DFT results

Task: estimate the r2SCAN+rVV10 result for Mg3ScAg4 (P4/mmm) (P4/mmm order with 50% unlike pairs) (remark: doubtful: it includes the strain energy of another functional's geometry).
Answer: ΔE relative to the Im-3m configuration -45.80 meV per atom

Task: estimate the RPBE result for tetragonal Co3Fe4Ni (#123) (P4/mmm-ordered, unlike-pair fraction 33%) (remark: doubtful: it includes the strain energy of another functional's geometry).
Answer: ΔE relative to the Im-3m configuration -1.771 meV per atom